Simulation summary

MACE-MPA-0 (machine-learned potential) run on CsAuHgO2 (space group Cmme) (remark: without LO-TO splitting) finished: highest zone-center phonon = 435 cm-1